DFT results

Rh2Zn2Si (rhodium zinc silicide) in No. 127 | r2SCAN meta-GGA | reflectance at 450 nm 43 % | reflectance at 550 nm 47 % | reflectance at 633 nm 52 % | reflectance at 650 nm 52 %
BiMgTi(PO4)3 in R3c | r2SCAN meta-GGA | 3p-projected electron count per P site in the occupied bands 1.0 | barycentre of the filled part of the P 3p band referenced to the valence band edge Ev -5.66 eV | 2p-projected electron count per O site in the occupied bands 5.0 | barycentre of the filled part of the O 2p band referenced to the valence band edge Ev -3.44 eV
Sc8Ru2Zn intermetallic in No. 44 | r2SCAN meta-GGA | magnitude of the Zn quadrupole coupling constant 8.61 MHz | highest Zn NQR frequency 2.53 MHz
Mg3BiSb in P21/m | r2SCAN+rVV10 | average Bader charge of Mg 1.53 e | average Bader charge of Bi -2.16 e | average Bader charge of Sb -2.43 e
Ti4PSe5 in No. 12 | r2SCAN meta-GGA | absorptive part of the interband relative permittivity at 0.5 eV 12 | absorptive part of the interband relative permittivity at 0.75 eV 17 | absorptive part of the interband relative permittivity at 1 eV 30 | absorptive part of the interband relative permittivity at 1.25 eV 27 | absorptive part of the interband relative permittivity at 1.5 eV 18 | absorptive part of the interband relative permittivity at 2 eV 12
Ba2CuUO6 in I4/m | r2SCAN meta-GGA | E(VB) − E(VB−1) in the spin channel of the valence-band maximum 0.05 eV
Pd2P2O7 in No. 12 | r2SCAN shifted to the HSE06 gap | direct absorption edge (α = 1 μm⁻¹) 3.06 eV | theoretical onset–gap separation (E_onset − E_gap) 0.29 eV | direct absorption edge (α = 10 μm⁻¹) 3.44 eV | direct optical absorption coefficient α at λ = 589 nm 0.00 per μm | ideal solar cell efficiency for a 0.5 μm thick absorber with direct absorption only 4.2 %
Sc2RuCu in P4/mmm | r2SCAN meta-GGA | absorptive part of the interband relative permittivity at 3 eV 12 | absorptive part of the interband relative permittivity at 5 eV 9.0
Nd2Pt2O7 in Fd-3m | r2SCAN meta-GGA | stiffness coefficient c11 299 GPa | stiffness coefficient c12 154 GPa | stiffness coefficient c44 102 GPa
Li2Sr3Zn2P4 (lithium strontium zinc phosphide) in No. 164 | r2SCAN meta-GGA | formation energy per atom -1.0 eV atom⁻¹
K3BrCl2 in No. 164 | r2SCAN+rVV10 | 3p-projected electron count per K site in the occupied bands 6.0 | barycentre of the filled part of the K 3p band referenced to the valence band edge Ev -11.35 eV | 4p-projected electron count per Br site in the occupied bands 5.8 | barycentre of the filled part of the Br 4p band referenced to the valence band edge Ev -0.44 eV | 3p-projected electron count per Cl site in the occupied bands 5.8 | barycentre of the filled part of the Cl 3p band referenced to the valence band edge Ev -0.97 eV
La5PtAg4 intermetallic in No. 123 | r2SCAN meta-GGA | plasma energy 4.29 eV | root mean square (RMS) electron velocity on the Fermi surface 4.80 ×10⁵ m/s | bulk resistivity × electron mean free path 13.7 ×10⁻¹⁶ Ω m² | lowest free-carrier plasma energy 3.71 eV | max. plasma freq. 4.55 eV | resistivity–mean free path product along the best axis 12.0 ×10⁻¹⁶ Ω m²
LaRhCu4 in Cmmm | r2SCAN meta-GGA | EFG Vzz (La) 8.45 ×10²¹ V/m² | La-site field-gradient asymmetry parameter 0.90 | magnitude of the La quadrupole coupling constant 42.1 MHz | highest La NQR frequency 8.25 MHz | EFG Vzz (Rh) -11.0 ×10²¹ V/m² | Rh-site field-gradient asymmetry parameter 0.78
Sc4SnTe4 (scandium tin telluride) in No. 12 | HSE06 hybrid DFT | theoretical band gap with SOC 0.00 eV
BaLaAgSe2S in Cmcm | r2SCAN+rVV10 | linear pressure coefficient of Eg -40.1 meV/GPa | theoretical band gap volume deformation potential 1.99 eV | theoretical slope of the minimum direct gap vs. ln(V/V0) 0.78 eV | hydrostatic bulk modulus 49.6 GPa
Sc6AuAs2Se3 in No. 12 | r2SCAN meta-GGA | EFG Vzz (As) -0.54 ×10²¹ V/m² | As-site field-gradient asymmetry parameter 0.47 | magnitude of the As quadrupole coupling constant 4.08 MHz | highest As NQR frequency 2.12 MHz
LaO(NO3) in Pcca | r2SCAN+rVV10 shifted to the HSE06 gap | long-wavelength index of refraction 1.87 | optical permittivity ε_opt 3.49 | n at 589 nm 1.90 | Δn(λ → ∞) 0.126 | double refraction for 589 nm light 0.139 | Abbe no. 36
AgCu7F12 (silver copper fluoride) in No. 204 | HSE06 hybrid DFT | largest sphere-integrated Cu moment magnitude 0.60 Bohr magnetons
Ca2Bi2O7 (calcium bismuth oxide) in No. 74 | r2SCAN meta-GGA | 6s-projected electron count per Bi site in the occupied bands 1.0 | barycentre of the filled part of the Bi 6s band referenced to the valence band edge Ev -8.54 eV | 6p-projected electron count per Bi site in the occupied bands 1.1 | barycentre of the filled part of the Bi 6p band referenced to the valence band edge Ev -3.75 eV | 2p-projected electron count per O site in the occupied bands 5.1 | barycentre of the filled part of the O 2p band referenced to the valence band edge Ev -1.72 eV
Bi2Sn6Se9 in Cmcm | r2SCAN+rVV10 | mh* (∥ a) 0.19 m_e | b-axis hole effective mass 0.35 m_e | effective mass of holes in the c direction 0.88 m_e
Cs2WF6 (cesium tungsten fluoride) in No. 164 | r2SCAN+U | effective mass of holes in the a–b plane 30 m_e | effective mass of holes in the c direction 40 m_e
TiTeSe4 in No. 10 | r2SCAN+rVV10 | atomic volume 25 Å3/atom
Co12Ni17 intermetallic in No. 217 | r2SCAN meta-GGA | net magnetic moment μ 1.2 μB/atom
Sr2YCu4O8 (strontium yttrium copper oxide) in No. 65 | r2SCAN meta-GGA | average Bader volume per Sr atom 16.6 Å^3 | average Bader volume per Y atom 11.7 Å^3 | average Bader volume per Cu atom 10.8 Å^3 | average Bader volume per O atom 12.7 Å^3
RhIrPt2 in Pmm2 | r2SCAN meta-GGA | atomic volume 15 Å3/atom
TiNi12Sn3 intermetallic in No. 123 | r2SCAN meta-GGA | atomic volume 12 Å3/atom
Y3Pt2Sn4 in C2/m | r2SCAN meta-GGA | σ_abs/V for a small spherical nanoparticle in water at λ = 400–700 nm 16 μm²/μm³ | σ_abs/V for a small spherical nanoparticle in water at λ = 700–1350 nm 7.1 μm²/μm³
ScRhPdCu intermetallic in No. 47 | r2SCAN meta-GGA | magnitude of the Cu quadrupole coupling constant 15.7 MHz | highest Cu NQR frequency 8.12 MHz
Y3Co8 intermetallic in No. 229 | r2SCAN meta-GGA | average Bader charge of Y 1.46 e | average Bader charge of Co -0.52 e
Cs3Tl2I2Br5 in No. 139 | r2SCAN+rVV10 | DOS at the Fermi level (SOC included) 0.22 per eV per atom
Cs2PrSmSe4 in P2/m | r2SCAN+rVV10 | mh* (∥ a) 0.55 m_e | b-axis hole effective mass 0.56 m_e | hole effective mass perpendicular to the ab plane 3.4 m_e
Ca3ZnON2 in No. 123 | r2SCAN meta-GGA | me* (∥ ab) 0.82 m_e | effective mass of electrons along the crystallographic c axis 3.2 m_e